First-principles data

r²SCAN predicts that GePbS3 in P21/c has a theoretical least direct gap of 2.35 eV. Experiment gives it a band gap of 2.4 eV (monoclinic).